Compound, System, Method, Remark, Change in tungsten 4f binding energy from its perfect-crystal value [eV], Initial-state contribution to the W 4f core-level shift relative to the perfect crystal [eV], Final-state relaxation contribution to the W 4f BE shift from the perfect-lattice value [eV]
2H-WSe2, "pair made of a Se monovacancy and Cl substituting for Se, 2H polytype, at the measured lattice, charge +1, atom: W with 1 Cl at 2.43 Å and 4 Se at 2.52 to 2.53 Å, 2.4 Å from the defect", r2SCAN ΔSCF, "such values missed their lab check, which had only other elements", 0.66, 0.72, -0.06